Calculated properties

When elpasolite Cs2AgScBr6 is calculated with LDA, the calculated minimum direct energy gap is 2.851 eV.
We ran HSE06 on Au3GaBi2 [I4/mmm] and found that its average volume per atom is 24 Å3/atom.